DFT results

With DFT (r2SCAN), we obtain for the (110) facet of Ti$_{3}$WRu$_{2}$ in P4/mmm (8.7 Å thick layer) an average distance from each atom to its closest neighbor of 2.603 angstrom, an extent of the slab's atomic coordinates along the surface normal of 6.514 angstrom and a shortest interatomic distance d$_{min}$ of 2.531 angstrom. Calculations on the (10-10) facet of Y$_{3}$RuIn$_{3}$Ge$_{2}$ in P-62m (12.5 Å thick layer) with DFT (r2SCAN) yield an average distance from each atom to its closest neighbor of 2.834 angstrom, an extent of the slab's atomic coordinates along the surface normal of 11.03 angstrom and a shortest interatomic distance d$_{min}$ of 2.772 angstrom. With DFT (r2SCAN), we obtain for the (010) facet of In$_{5}$Ge in Cmmm (8.2 Å thick layer) an average distance from each atom to its closest neighbor of 3.104 angstrom, an extent of the slab's atomic coordinates along the surface normal of 5.435 angstrom and a shortest interatomic distance d$_{min}$ of 3.017 angstrom. With DFT (r2SCAN), we obtain for the (100) facet of La$_{3}$AuAg$_{3}$ in Imm2 (7.4 Å thick layer) an average distance from each atom to its closest neighbor of 2.930 angstrom, an extent of the slab's atomic coordinates along the surface normal of 5.770 angstrom and a shortest interatomic distance d$_{min}$ of 2.777 angstrom. With DFT (r2SCAN), we obtain for the (110) facet of TaW$_{2}$Mo$_{4}$ in I4mm (8.9 Å thick layer) an average distance from each atom to its closest neighbor of 2.654 angstrom, an extent of the slab's atomic coordinates along the surface normal of 6.746 angstrom and a shortest interatomic distance d$_{min}$ of 2.617 angstrom. Calculations on the (101) facet of Nb$_{5}$S$_{4}$ in I4/m (6.2 Å thick layer) with DFT (r2SCAN) yield an average distance from each atom to its closest neighbor of 2.473 angstrom, an extent of the slab's atomic coordinates along the surface normal of 4.959 angstrom and a shortest interatomic distance d$_{min}$ of 2.402 angstrom. With DFT (r2SCAN), we obtain for the (010) facet of WMo$_{2}$Si$_{6}$ in Fmmm (7.8 Å thick layer) an average distance from each atom to its closest neighbor of 2.518 angstrom, an extent of the slab's atomic coordinates along the surface normal of 6.260 angstrom and a shortest interatomic distance d$_{min}$ of 2.504 angstrom. Calculations on the (110) surface of In2GeS in I-42d (6.3 Å film) with hybrid DFT (HSE06) yield an average distance from each atom to its closest neighbor of 2.596 angstrom, an extent of the slab's atomic coordinates along the surface normal of 5.686 angstrom and a shortest interatomic distance d$_{min}$ of 2.529 angstrom. With r²SCAN+rVV10, we obtain for a sheet of MnNiS4 in C2/m (2 layers) an average distance from each atom to its closest neighbor of 2.276 angstrom, a thickness between the outermost atoms of 8.141 angstrom and an average spacing between neighboring layers of 5.559 angstrom. With DFT (r2SCAN), we obtain for the (11-20) facet of GaAl$_{2}$B$_{2}$As$_{5}$ in R3m (5.6 Å thick layer) an average distance from each atom to its closest neighbor of 2.194 angstrom, an extent of the slab's atomic coordinates along the surface normal of 4.636 angstrom and a shortest interatomic distance d$_{min}$ of 1.690 angstrom. Calculations on a two-dimensional structure of Bi$_{2}$Te$_{3}$ in R3m (N = 2 layers) with HSE06+D3 yield an average distance from each atom to its closest neighbor of 3.083 angstrom, a thickness between the outermost atoms of 18.24 angstrom and an average spacing between neighboring layers of 10.68 angstrom. Calculations on the (11-20) surface of kotulskite (PdTe) in P63/mmc (8.3 Å film) with DFT (r2SCAN) yield an average distance from each atom to its closest neighbor of 2.692 angstrom, an extent of the slab's atomic coordinates along the surface normal of 6.300 angstrom and a shortest interatomic distance d$_{min}$ of 2.667 angstrom.